Calculated properties

polar Pca2₁ phase of HfO₂ doped with N on 3.12% of anion sites and compensated by vacancies on 1.56% of O sites, (111) layer strained -2% along both in-plane axes, Hf₃₂O₆₁N₂ cell, single ferroelectric domain, long axis labeled 1, polarized along axis 3 relative to the fluorite structure | DFT-r2SCAN (remark: not checked against measurements) | piezoelectric constant e33: -1.22 C/m² | piezoelectric constant e31: -1.18 C/m² | piezoelectric constant e32: -1.34 C/m² | piezoelectric constant e15: -0.11 C/m² | piezoelectric constant e24: 0.68 C/m²
amorphous SiO₂ with a methylated surface, used as a model of SiOCH, having 2.8 Si-CH₃ and 1.4 OH per square nanometer, reaction O-H* + MoOF4 → O-MoF4(OH)*, 1.45 nm² periodic slab model | ωB97M-V//r²SCAN+rVV10 (remark: not checked against measurements; one patch of a glass that a learned potential made; the slab may have a lower form) | ΔEr for forming the adsorbed products from the non-interacting reactants: -0.08 eV